First-principles data

AlBN2 (No. 160), +2% biaxial strain in the (0001) plane by PET-MAD-S 1.6 (machine-learned potential) -> volume 8 Å³/atom
Ga2TaAsO8 (No. 65) by DFT (PBEsol) -> lowest optical phonon at the zone centre (negative if imaginary) -76.29 cm⁻¹
Ca2La4CoNi3 (No. 8), +1% biaxial strain in the (001) plane by r2SCAN meta-GGA -> lattice constant a 8.206 Å, lattice constant b 7.827 Å, lattice constant c 8.580 Å, density 5.404 g/cm³, mean distance to the nearest neighbour 2.865 Å, shortest distance from Ca to its first shell of neighbours 3.332 Å
In2C3N6 (No. 12), -3% uniaxial strain along [100] by evGW0@PBEsol -> computed smallest direct gap 3.504 eV